Crystal; Symmetry; System; expt.; Theory; Remark; Result
AuAgIn; -; (001) film, ~9 Å thick, outermost Au replaced by Ni; -; mBEEF; -; E_vac − EF 4.5 eV
BaPdInGa; R3m; (11-20) surface, 8.9 Å film; -; optB88-vdW; -; theoretical energy band gap 0.0 eV
CaB₂SiO₆; R-3, no. 148; S_O, dopant: S, 16.7%; -; GW (G₀W₀@HSE06); -; "theoretical widest gap in the density of states around EF 6.763 eV; theoretical ε(lowest unoccupied) − ε(highest occupied) 6.763 eV"
YbCu4Al8; Immm; neutral Cu-on-Al antisite (10-fold site), 26-atom cell; -; PBEsol; doubtful: it relaxed to a cell whose proportions differ from the given one's by over 8%; density of states within about 0.4 eV of the Fermi energy 0.671 states/eV per atom
In₄GaAs₃N₂; C2/m, no. 12; -; -; PBEsol; -; atomic volume 18 Å³ per atom
La6Au3Cd2Cu10Sn9; C2; middle pair; -; r2SCAN+SOC; doubtful: it includes the strain energy of another functional's geometry; E(pair) − E(isolated defects) -0.053 eV
InSbTe₂; R3m, no. 160; Se_Te (site 1 of 2), 1 of 14 replaced; -; MS1; -; theoretical ε(lowest unoccupied) − ε(highest occupied) 0.000 eV
ordered Cd₀.₂₅Zn₀.₇₅S₀.₂₅Te₀.₇₅; Pm, no. 6; -; -; r2SCAN+D3(BJ); -; "theoretical widest gap in the density of states around EF 1.410 eV; theoretical ε(lowest unoccupied) − ε(highest occupied) 1.410 eV"
Co8Si; I4/mmm; -; -; PBEsol; -; K0 240 GPa
As₂SSe₂; R-3m, no. 166; sheet, layer count 2; "bulk As2SSe2 (amorphous): optical gap 1.62 eV (298 K, glass; edge at 15% transmission, 0.178 cm thick (absorption about 8 cm-1), optical transmission)"; HSEsol; -; theoretical energy band gap 1.1 eV
NiAu₃; P4/mmm, no. 123; Cᵢ[0], 32-atom host supercell; -; r2SCAN; doubtful: the average over energy may be far from the value at the Fermi level itself, and can even change the other way; density of states within about 0.4 eV of the Fermi energy 0.522 states/eV per atom
TiIr₂In; I4/mmm, no. 139; -; -; PBEsol; -; K0 233 GPa